Calculated properties

HSE06 hybrid DFT run on Fe5Hg [#65] finished: theoretical energy band gap = 0.0 eV
BEEF-vdW run on HfSb [P63/mmc] finished: density of states within about 0.2 eV of the Fermi energy = 0.375 states/eV per atom
r2SCAN meta-GGA run on YNiSn2 [#63] finished: density of states within about 0.2 eV of the Fermi energy = 0.387 states/eV per atom
HLE17 run on BaZrGeO5 [#15] (remark: doubtful) finished: directionally averaged hole effective mass (harmonic mean) = 3.904 m₀